Formula, Space group, Functional, Remark, Direct absorption onset at α = 1 μm⁻¹ [eV], Calculated onset energy in excess of the band gap Eg [eV], Direct absorption onset at α = 10 μm⁻¹ [eV], Direct optical absorption coefficient α at λ = 589 nm [per μm], "Ideal solar cell efficiency η (thickness L = 0.5 μm, direct absorption) [%]"
rhombohedral barium uranium chloride (BaUCl6), R-3, r²SCAN+U shifted to the HSE06 gap, -, 4.74, 1.45, 4.86, 0.00, 0.2
triclinic CaNpO2(SeO3)2, P-1, r²SCAN shifted to the HSE06 gap, -, 3.58, 0.48, 4.21, 0.00, 1.0
monoclinic rubidium strontium thorium oxide (Rb2SrThO4), P2/m, r²SCAN shifted to the HSE06 gap, -, 4.84, 0.34, 5.70, 0.00, 0.0
monoclinic potassium lead scandium chloride (KPb2ScCl8), P2/m, r²SCAN shifted to the HSE06 gap+SOC, -, 4.19, 0.23, 4.40, 0.00, 0.0
KMgCrBr6, P-31c, r²SCAN+U+rVV10 shifted to the HSE06 gap, -, 3.31, 0.03, 3.43, 0.00, 2.2
monoclinic Pb4O(PO4)2, P21/c, r²SCAN shifted to the HSE06 gap, -, 4.64, 0.23, 4.78, 0.00, 0.0
rhombohedral calcium hafnate (CaHfO3), R-3c, r²SCAN shifted to the HSE06 gap, -, 6.20, 0.34, 6.50, 0.00, 0.0
natisite-type Li2TiGeO5, -, r²SCAN shifted to the HSE06 gap, -, 6.03, 0.48, 6.50, 0.00, 0.0
ZnAl2Se4, P-42m, r²SCAN shifted to the HSE06 gap, -, 3.14, 0.08, 4.01, 0.00, 3.0
orthorhombic nickel metavanadate (NiV2O6), Amm2, r²SCAN+U shifted to the HSE06 gap, -, 3.37, 0.14, 4.16, 0.00, 1.8
triclinic Zn3(HPO4)(SeO3)2·H2O, P-1, r²SCAN shifted to the HSE06 gap, -, 6.34, 0.17, 6.60, 0.00, 0.0
triclinic C10H10ClNO3, P-1, r²SCAN+rVV10 shifted to the HSE06 gap, -, 3.20, 0.03, 3.40, 0.00, 2.8
MgTe, P63/m, r²SCAN+rVV10 shifted to the HSE06 gap, -, 3.58, 0.09, 4.13, 0.00, 1.0
Li2CuO2, C2/m, r²SCAN shifted to the HSE06 gap, -, 3.84, 0.22, 3.91, 0.00, 0.2
orthorhombic rubidium zinc telluride (Rb2ZnTe2), Ibam, r²SCAN+rVV10 shifted to the HSE06 gap, -, 3.07, 0.07, 3.43, 0.00, 3.8
monoclinic C14H12CdN6O6, P21/c, r²SCAN+rVV10 shifted to the HSE06 gap, -, 3.22, 0.00, 3.36, 0.00, 2.7
BaSrYNbO6, P222, r²SCAN shifted to the HSE06 gap, -, 4.87, 0.29, 5.09, 0.00, 0.0
triclinic C16H12N2OS, P-1, r²SCAN+rVV10 shifted to the HSE06 gap, -, 3.64, 0.03, 3.71, 0.00, 0.7
trigonal barium strontium cobalt fluoride (BaSrCoF6), P-31c, r²SCAN+U shifted to the HSE06 gap, -, 7.58, 2.33, 8.10, 0.00, 0.0
NaGaSi2O6, C2/c, r²SCAN shifted to the HSE06 gap, -, 6.64, 0.20, 7.77, 0.00, 0.0
LiGeSbF6, P3, r²SCAN+rVV10 shifted to the HSE06 gap, -, 5.51, 0.16, 5.88, 0.00, 0.0
hexagonal Ca5(PO4)3Cl, P63/m, r²SCAN shifted to the HSE06 gap, -, 7.75, 0.59, 8.28, 0.00, 0.0
monoclinic C10H8Br2N2Pd, C2/c, r²SCAN+rVV10 shifted to the HSE06 gap, -, 3.15, 0.08, 3.32, 0.00, 3.1
triclinic CaAsO3, P-1, r²SCAN shifted to the HSE06 gap, -, 5.56, 0.19, 5.61, 0.00, 0.0
CuZn2WO6, P1, r²SCAN shifted to the HSE06 gap, -, 3.57, 0.11, 3.59, 0.00, 0.7
rhombohedral SrNi(SeO4)2, R-3, r²SCAN+U shifted to the HSE06 gap, -, 5.74, 0.68, 6.05, 0.00, 0.0
monoclinic terbium erbium tungsten nitride (TbErW2N6), C2/c, r²SCAN shifted to the HSE06 gap, 4f levels left out, 3.58, 0.21, 3.72, 0.00, 0.9
monoclinic C14H10Br2CuN4, P21/c, r²SCAN+rVV10 shifted to the HSE06 gap, -, 2.81, 0.05, 3.97, 0.00, 3.7
monoclinic potassium tetraamidozincate (K2Zn(NH2)4), P21/c, r²SCAN shifted to the HSE06 gap, -, 3.78, 0.05, 5.79, 0.00, 0.3
hexagonal GdNHBr, P63mc, r²SCAN+rVV10 shifted to the HSE06 gap, -, 5.27, 0.09, 5.40, 0.00, 0.0
monoclinic rubidium lithium plutonium bromide (RbLiPuBr5), C2/c, r²SCAN+rVV10 shifted to the HSE06 gap, -, 3.64, 0.31, 5.95, 0.00, 0.9
trigonal ordered K1.5Na0.5AgH3, P-3m1, r²SCAN shifted to the HSE06 gap, -, 3.19, 0.44, 3.90, 0.00, 3.4